Computed values

Calculations on Hf2AgPdCu2 in I4/mmm with optB86b-vdW (remark: doubtful: it includes the strain energy of another functional's geometry) yield an energy of mixing from HfPdCu and HfAgCu in the P4/mmm structure of -19.18 meV/atom.